Calculated properties

Ni₂FePt [R3m, no. 160] / PBE / volume: 12.6 Å³/atom
InGaAlP3 [P3m1] / PBEsol / volume: 21.9 Å³/atom